Simulation summary

r2SCAN gives KLaIn2Cl6 (potassium lanthanum indium chloride) (R3) a bulk modulus of 11 GPa.
r2SCAN gives the Ti-Ru-Rh-Tl compound TiRuRhTl (F-43m) (on the lattice of TiRuRhAl) a bulk modulus of 369 GPa.
SevenNet-l3i5 (machine-learned potential) gives Mg2LaTaO6 (R-3) a bulk modulus of 140 GPa.
PBEsol predicts that SrMn3O4 (strontium manganese oxide) (Cmmm) has a bulk modulus of 85 GPa.
PET-OMat-S (machine-learned potential) predicts that IrMo3PtTiW2 (Pm) has a bulk modulus of 250 GPa.
PBEsol predicts that CsRbZnH4 (cesium rubidium zinc hydride) (Cmcm) has a bulk modulus of 17 GPa.
MEAM (force field) predicts that Cr5Fe (Cmmm) has a bulk modulus of 192 GPa.
PBEsol gives B1 SeY a bulk modulus of 88 GPa. In experiments on SeY (Fm-3m), the bulk modulus is 82 GPa.